r2SCAN molecular dynamics predicts that the recoil ejection of HfF from the surface of fluorinated monoclinic HfO$_2$(-111) at a coverage of 18.3 F nm⁻² (outward-normal kick to the whole HfF group incl. shared ligands, 3 Hf-O, 3 Hf-F and 1 F-Hf bonds to the surface, Hf 2.23 Å below the highest atom, 1.31 nm² cell, 0 K, one trajectory, 22.28 eV recoil, departing fragment = kicked atoms plus ligands that stayed on them, minus any that broke away) has a Δz(t = 262.76 fs) of the outgoing fragment of 6.54 Å.